{"compound": "monoclinic BaLa2TeO7", "space_group": "P21/c, No. 14", "method": "r2SCAN shifted to the HSE06 gap", "direct absorption edge (α = 1 μm⁻¹) [eV]": 5.33, "calculated E_onset − Eg [eV]": 0.35, "direct absorption edge (α = 10 μm⁻¹) [eV]": 5.80, "α at 589 nm (direct transitions only) [per μm]": 0.00, "ideal solar conversion efficiency of a 0.5 micron thick PV cell without phonon-assisted absorption [%]": 0.0}
{"compound": "monoclinic SiBr2Cl2", "space_group": "C2/c, No. 15", "method": "r2SCAN+rVV10 shifted to the HSE06 gap", "direct absorption edge (α = 1 μm⁻¹) [eV]": 6.11, "calculated E_onset − Eg [eV]": 0.32, "direct absorption edge (α = 10 μm⁻¹) [eV]": 6.42, "α at 589 nm (direct transitions only) [per μm]": 0.00, "ideal solar conversion efficiency of a 0.5 micron thick PV cell without phonon-assisted absorption [%]": 0.0}
{"compound": "C6H8NO3P", "space_group": "P21", "method": "r2SCAN+rVV10 shifted to the HSE06 gap", "direct absorption edge (α = 1 μm⁻¹) [eV]": 5.09, "calculated E_onset − Eg [eV]": 0.01, "direct absorption edge (α = 10 μm⁻¹) [eV]": 5.36, "α at 589 nm (direct transitions only) [per μm]": 0.00, "ideal solar conversion efficiency of a 0.5 micron thick PV cell without phonon-assisted absorption [%]": 0.0}
{"compound": "tetragonal ScPaGe2O8", "space_group": "I-4m2, No. 119", "method": "r2SCAN shifted to the HSE06 gap", "direct absorption edge (α = 1 μm⁻¹) [eV]": 5.14, "calculated E_onset − Eg [eV]": 0.03, "direct absorption edge (α = 10 μm⁻¹) [eV]": 5.22, "α at 589 nm (direct transitions only) [per μm]": 0.00, "ideal solar conversion efficiency of a 0.5 micron thick PV cell without phonon-assisted absorption [%]": 0.0}
{"compound": "monoclinic Ba2DyPaS6", "space_group": "P21/c, No. 14", "method": "r2SCAN+rVV10 shifted to the HSE06 gap", "remark": "4f levels left out", "direct absorption edge (α = 1 μm⁻¹) [eV]": 3.24, "calculated E_onset − Eg [eV]": 0.09, "direct absorption edge (α = 10 μm⁻¹) [eV]": 3.37, "α at 589 nm (direct transitions only) [per μm]": 0.00, "ideal solar conversion efficiency of a 0.5 micron thick PV cell without phonon-assisted absorption [%]": 2.6}
{"compound": "La2Ti4O11", "space_group": "C2/c", "method": "r2SCAN shifted to the HSE06 gap", "direct absorption edge (α = 1 μm⁻¹) [eV]": 4.93, "calculated E_onset − Eg [eV]": 0.06, "direct absorption edge (α = 10 μm⁻¹) [eV]": 5.10, "α at 589 nm (direct transitions only) [per μm]": 0.00, "ideal solar conversion efficiency of a 0.5 micron thick PV cell without phonon-assisted absorption [%]": 0.0}
{"compound": "monoclinic Ti3O3N2", "space_group": "Cm, No. 8", "method": "r2SCAN shifted to the HSE06 gap", "direct absorption edge (α = 1 μm⁻¹) [eV]": 3.07, "calculated E_onset − Eg [eV]": 0.09, "direct absorption edge (α = 10 μm⁻¹) [eV]": 3.34, "α at 589 nm (direct transitions only) [per μm]": 0.00, "ideal solar conversion efficiency of a 0.5 micron thick PV cell without phonon-assisted absorption [%]": 3.6}
{"compound": "orthorhombic Rb2PbBr3Cl", "space_group": "Immm, No. 71", "method": "r2SCAN+rVV10 shifted to the HSE06 gap", "direct absorption edge (α = 1 μm⁻¹) [eV]": 2.87, "calculated E_onset − Eg [eV]": 0.00, "direct absorption edge (α = 10 μm⁻¹) [eV]": 3.59, "α at 589 nm (direct transitions only) [per μm]": 0.00, "ideal solar conversion efficiency of a 0.5 micron thick PV cell without phonon-assisted absorption [%]": 6.1}
{"compound": "Mg30CrSnO32", "space_group": "P4/mmm", "method": "r2SCAN+U shifted to the HSE06 gap", "direct absorption edge (α = 1 μm⁻¹) [eV]": 3.47, "calculated E_onset − Eg [eV]": 0.76, "direct absorption edge (α = 10 μm⁻¹) [eV]": 3.65, "α at 589 nm (direct transitions only) [per μm]": 0.00, "ideal solar conversion efficiency of a 0.5 micron thick PV cell without phonon-assisted absorption [%]": 1.5}
{"compound": "CsCmS2", "space_group": "R-3m", "method": "r2SCAN+rVV10 shifted to the HSE06 gap", "direct absorption edge (α = 1 μm⁻¹) [eV]": 3.05, "calculated E_onset − Eg [eV]": 0.13, "direct absorption edge (α = 10 μm⁻¹) [eV]": 3.50, "α at 589 nm (direct transitions only) [per μm]": 0.00, "ideal solar conversion efficiency of a 0.5 micron thick PV cell without phonon-assisted absorption [%]": 3.9}
{"compound": "Cs3CePm2S6", "space_group": "C2/m", "method": "r2SCAN+rVV10 shifted to the HSE06 gap", "remark": "4f levels left out", "direct absorption edge (α = 1 μm⁻¹) [eV]": 3.19, "calculated E_onset − Eg [eV]": 0.43, "direct absorption edge (α = 10 μm⁻¹) [eV]": 5.14, "α at 589 nm (direct transitions only) [per μm]": 0.00, "ideal solar conversion efficiency of a 0.5 micron thick PV cell without phonon-assisted absorption [%]": 3.4}
{"compound": "trigonal CsGaVF6", "space_group": "P312, No. 149", "method": "r2SCAN+U shifted to the HSE06 gap", "direct absorption edge (α = 1 μm⁻¹) [eV]": 4.75, "calculated E_onset − Eg [eV]": 1.65, "direct absorption edge (α = 10 μm⁻¹) [eV]": 8.92, "α at 589 nm (direct transitions only) [per μm]": 0.00, "ideal solar conversion efficiency of a 0.5 micron thick PV cell without phonon-assisted absorption [%]": 0.3}
{"compound": "monoclinic K3La2PrO6", "space_group": "C2/m, No. 12", "method": "r2SCAN shifted to the HSE06 gap", "remark": "4f levels left out", "direct absorption edge (α = 1 μm⁻¹) [eV]": 5.19, "calculated E_onset − Eg [eV]": 0.01, "direct absorption edge (α = 10 μm⁻¹) [eV]": 5.52, "α at 589 nm (direct transitions only) [per μm]": 0.00, "ideal solar conversion efficiency of a 0.5 micron thick PV cell without phonon-assisted absorption [%]": 0.0}
{"compound": "monoclinic CaCuGe2O6", "space_group": "C2/c, No. 15", "method": "r2SCAN shifted to the HSE06 gap", "direct absorption edge (α = 1 μm⁻¹) [eV]": 3.80, "calculated E_onset − Eg [eV]": 0.23, "direct absorption edge (α = 10 μm⁻¹) [eV]": 3.86, "α at 589 nm (direct transitions only) [per μm]": 0.00, "ideal solar conversion efficiency of a 0.5 micron thick PV cell without phonon-assisted absorption [%]": 0.2}
{"compound": "monoclinic FeOF", "space_group": "P21/c, No. 14", "method": "r2SCAN+U shifted to the HSE06 gap", "direct absorption edge (α = 1 μm⁻¹) [eV]": 3.82, "calculated E_onset − Eg [eV]": 0.16, "direct absorption edge (α = 10 μm⁻¹) [eV]": 4.06, "α at 589 nm (direct transitions only) [per μm]": 0.00, "ideal solar conversion efficiency of a 0.5 micron thick PV cell without phonon-assisted absorption [%]": 0.3}
{"compound": "MgScMoO4", "space_group": "Imma", "method": "r2SCAN+U shifted to the HSE06 gap", "direct absorption edge (α = 1 μm⁻¹) [eV]": 3.28, "calculated E_onset − Eg [eV]": 0.15, "direct absorption edge (α = 10 μm⁻¹) [eV]": 3.63, "α at 589 nm (direct transitions only) [per μm]": 0.00, "ideal solar conversion efficiency of a 0.5 micron thick PV cell without phonon-assisted absorption [%]": 2.2}
{"compound": "Li2FeV(PO4)2F2", "space_group": "P-1", "method": "r2SCAN+U shifted to the HSE06 gap", "direct absorption edge (α = 1 μm⁻¹) [eV]": 2.81, "calculated E_onset − Eg [eV]": 0.04, "direct absorption edge (α = 10 μm⁻¹) [eV]": 4.02, "α at 589 nm (direct transitions only) [per μm]": 0.00, "ideal solar conversion efficiency of a 0.5 micron thick PV cell without phonon-assisted absorption [%]": 4.6}
{"compound": "NaGeSbO5", "space_group": "C2/c", "method": "r2SCAN shifted to the HSE06 gap", "direct absorption edge (α = 1 μm⁻¹) [eV]": 4.71, "calculated E_onset − Eg [eV]": 0.57, "direct absorption edge (α = 10 μm⁻¹) [eV]": 5.33, "α at 589 nm (direct transitions only) [per μm]": 0.00, "ideal solar conversion efficiency of a 0.5 micron thick PV cell without phonon-assisted absorption [%]": 0.0}
{"compound": "trigonal TlHgGaF6", "space_group": "P312, No. 149", "method": "r2SCAN shifted to the HSE06 gap", "direct absorption edge (α = 1 μm⁻¹) [eV]": 4.16, "calculated E_onset − Eg [eV]": 0.27, "direct absorption edge (α = 10 μm⁻¹) [eV]": 4.67, "α at 589 nm (direct transitions only) [per μm]": 0.00, "ideal solar conversion efficiency of a 0.5 micron thick PV cell without phonon-assisted absorption [%]": 0.0}
{"compound": "rhombohedral C6H12PN3", "space_group": "R3m, No. 160", "method": "r2SCAN+rVV10 shifted to the HSE06 gap", "direct absorption edge (α = 1 μm⁻¹) [eV]": 5.23, "calculated E_onset − Eg [eV]": 0.14, "direct absorption edge (α = 10 μm⁻¹) [eV]": 5.34, "α at 589 nm (direct transitions only) [per μm]": 0.00, "ideal solar conversion efficiency of a 0.5 micron thick PV cell without phonon-assisted absorption [%]": 0.0}
{"compound": "Cs3UF7", "space_group": "Cm", "method": "r2SCAN+U shifted to the HSE06 gap", "direct absorption edge (α = 1 μm⁻¹) [eV]": 6.40, "calculated E_onset − Eg [eV]": 2.71, "direct absorption edge (α = 10 μm⁻¹) [eV]": 7.33, "α at 589 nm (direct transitions only) [per μm]": 0.00, "ideal solar conversion efficiency of a 0.5 micron thick PV cell without phonon-assisted absorption [%]": 0.0}
{"compound": "tetragonal Na2ReF6", "space_group": "P42/mnm, No. 136", "method": "r2SCAN shifted to the HSE06 gap", "direct absorption edge (α = 1 μm⁻¹) [eV]": 6.00, "calculated E_onset − Eg [eV]": 1.95, "direct absorption edge (α = 10 μm⁻¹) [eV]": 8.16, "α at 589 nm (direct transitions only) [per μm]": 0.00, "ideal solar conversion efficiency of a 0.5 micron thick PV cell without phonon-assisted absorption [%]": 0.0}
{"compound": "orthorhombic KMg2Cl5", "space_group": "Cmcm, No. 63", "method": "r2SCAN shifted to the HSE06 gap", "direct absorption edge (α = 1 μm⁻¹) [eV]": 6.45, "calculated E_onset − Eg [eV]": 0.39, "direct absorption edge (α = 10 μm⁻¹) [eV]": 7.29, "α at 589 nm (direct transitions only) [per μm]": 0.00, "ideal solar conversion efficiency of a 0.5 micron thick PV cell without phonon-assisted absorption [%]": 0.0}
{"compound": "NaCaMn2(HPO4)2(PO4)", "space_group": "C2/c", "method": "r2SCAN+U shifted to the HSE06 gap", "direct absorption edge (α = 1 μm⁻¹) [eV]": 6.21, "calculated E_onset − Eg [eV]": 0.92, "direct absorption edge (α = 10 μm⁻¹) [eV]": 7.63, "α at 589 nm (direct transitions only) [per μm]": 0.00, "ideal solar conversion efficiency of a 0.5 micron thick PV cell without phonon-assisted absorption [%]": 0.0}
{"compound": "Ba2Sr3CaMg2Si4O16", "space_group": "Pm", "method": "r2SCAN shifted to the HSE06 gap", "direct absorption edge (α = 1 μm⁻¹) [eV]": 6.91, "calculated E_onset − Eg [eV]": 0.26, "direct absorption edge (α = 10 μm⁻¹) [eV]": 7.42, "α at 589 nm (direct transitions only) [per μm]": 0.00, "ideal solar conversion efficiency of a 0.5 micron thick PV cell without phonon-assisted absorption [%]": 0.0}
{"compound": "Na2TlInCl6", "space_group": "R3", "method": "r2SCAN+rVV10 shifted to the HSE06 gap", "direct absorption edge (α = 1 μm⁻¹) [eV]": 4.43, "calculated E_onset − Eg [eV]": 0.08, "direct absorption edge (α = 10 μm⁻¹) [eV]": 4.50, "α at 589 nm (direct transitions only) [per μm]": 0.00, "ideal solar conversion efficiency of a 0.5 micron thick PV cell without phonon-assisted absorption [%]": 0.0}
{"compound": "monoclinic BaSr2Y2Cu2PtO10", "space_group": "Cm, No. 8", "method": "r2SCAN shifted to the HSE06 gap", "direct absorption edge (α = 1 μm⁻¹) [eV]": 3.68, "calculated E_onset − Eg [eV]": 0.17, "direct absorption edge (α = 10 μm⁻¹) [eV]": 5.27, "α at 589 nm (direct transitions only) [per μm]": 0.00, "ideal solar conversion efficiency of a 0.5 micron thick PV cell without phonon-assisted absorption [%]": 0.6}
{"compound": "orthorhombic K2AgZnBr5", "space_group": "Cmc21, No. 36", "method": "r2SCAN+rVV10 shifted to the HSE06 gap", "direct absorption edge (α = 1 μm⁻¹) [eV]": 3.93, "calculated E_onset − Eg [eV]": 0.54, "direct absorption edge (α = 10 μm⁻¹) [eV]": 5.31, "α at 589 nm (direct transitions only) [per μm]": 0.00, "ideal solar conversion efficiency of a 0.5 micron thick PV cell without phonon-assisted absorption [%]": 0.3}
{"compound": "rhombohedral Li2TlSbCl6", "space_group": "R-3, No. 148", "method": "r2SCAN shifted to the HSE06 gap + SOC", "direct absorption edge (α = 1 μm⁻¹) [eV]": 3.25, "calculated E_onset − Eg [eV]": 0.04, "direct absorption edge (α = 10 μm⁻¹) [eV]": 3.73, "α at 589 nm (direct transitions only) [per μm]": 0.00, "ideal solar conversion efficiency of a 0.5 micron thick PV cell without phonon-assisted absorption [%]": 2.4}
{"compound": "monoclinic C18H20", "space_group": "P21/c, No. 14", "method": "r2SCAN+rVV10 shifted to the HSE06 gap", "direct absorption edge (α = 1 μm⁻¹) [eV]": 5.31, "calculated E_onset − Eg [eV]": 0.02, "direct absorption edge (α = 10 μm⁻¹) [eV]": 5.38, "α at 589 nm (direct transitions only) [per μm]": 0.00, "ideal solar conversion efficiency of a 0.5 micron thick PV cell without phonon-assisted absorption [%]": 0.0}
{"compound": "monoclinic V2OF7", "space_group": "Pc, No. 7", "method": "r2SCAN+U+rVV10 shifted to the HSE06 gap", "direct absorption edge (α = 1 μm⁻¹) [eV]": 3.14, "calculated E_onset − Eg [eV]": 0.03, "direct absorption edge (α = 10 μm⁻¹) [eV]": 3.81, "α at 589 nm (direct transitions only) [per μm]": 0.00, "ideal solar conversion efficiency of a 0.5 micron thick PV cell without phonon-assisted absorption [%]": 2.9}
{"compound": "C18H48GeSi4", "space_group": "R3", "method": "r2SCAN+rVV10 shifted to the HSE06 gap", "direct absorption edge (α = 1 μm⁻¹) [eV]": 5.98, "calculated E_onset − Eg [eV]": 0.16, "direct absorption edge (α = 10 μm⁻¹) [eV]": 6.10, "α at 589 nm (direct transitions only) [per μm]": 0.00, "ideal solar conversion efficiency of a 0.5 micron thick PV cell without phonon-assisted absorption [%]": 0.0}